Simulation summary

Formula	Symmetry	Functional	Remark	Energy of formation [eV per atom]
orthorhombic CaYAl₈	Cmmm	r²SCAN	doubtful: it includes the strain energy of another functional's geometry	-0.2